Simulation summary

Ba2TeSe2 (I4/mmm, #139) by DFT-PBEsol → median energy of the optical transitions 3.838 eV, hole mass (harmonic mean over directions) 0.554 m_e, elastic constant C11 71.58 GPa, elastic constant C12 30.25 GPa, elastic constant C13 0.62 GPa
MoAl2SbO8 (Cmmm, #65) by TASK (remark: not the ground state) → net moment 0.08 μB per atom
ZrCd3 (Pm-3m, #221) by MACE-MPA-0 (machine-learned potential) → bulk modulus 70 GPa
YCrFeCoC (Pmmm, #47), -4.5% (001) biaxial strain by DFT (LDA) → net moment 0.00 μB per atom
Ga4AlAsSb4 (Imm2, #44) by DFT (LDA) (remark: doubtful: it includes the strain energy of another functional's geometry) → energy of formation -0.15 eV per atom
Ta5WCo4 (P4/mmm, #123), at the lattice parameters of Ta5WMo4 by DFT (r2SCAN) → net moment 0.70 μB per atom
Ag5Au3 (P2/m, #10) by HSE03 → density of states within about 0.2 eV of the Fermi level 0.221 states/eV per atom
Mg2SiO4 (P-3m1) by DFT-PBEsol → mean electron mass 0.40 electron masses